Computed values

When Va$_\text{Ga}$-N$_\text{O}$ in β-Ga$_{2}$O$_{3}$ (on the Ga site with 4 O neighbours at a mean 1.84 Å and the O site with 3 Ga neighbours at a mean 1.87 Å, net spin 0 μB at charge +2 and 1 μB at charge +1) is calculated with HSE06 + one-dimensional multiphonon theory (remark: one charge is never the lowest (negative U); the same atoms are lower as another defect; it has rearranged away from the named sites; such values missed their lab check badly, and real capture can be far faster), the electron trapping cross-section at 300 K, direct multiphonon mechanism, trap charge +2 before capture is 2.1e-14 cm², the electron trapping cross-section at 150 K, direct multiphonon mechanism, trap charge +2 before capture is 4.8e-14 cm², the electron trapping cross-section at 450 K, direct multiphonon mechanism, trap charge +2 before capture is 1.2e-14 cm², the C$_{n}$ (300 K, direct multiphonon capture, defect charge q = +2 before capture) is 4.8e-07 cm³/s and the apparent activation energy for thermally activated electron capture, from σ$_{n}$(T) near 300 K, capture at charge +2 is -0.03 eV.